Crystal  Case  Functional  Eckart tunnelling correction κ for the highest-energy TS at 100 °C  Eckart tunnelling correction κ for the highest-energy TS at 200 °C  Eckart tunnelling correction κ for the highest-energy TS at 300 °C  Eckart tunnelling correction κ for the highest-energy TS at 400 °C
the gas-phase abstraction Sc(Me-amd)3 + CH3 → Sc(CH3NC(CH2)NCH3)(Me-amd)2 + CH4  Me-amd: N,N'-dimethylacetamidinate  ωB97M-V//ωB97X-D3(BJ)  9.6  3.8  2.4  1.9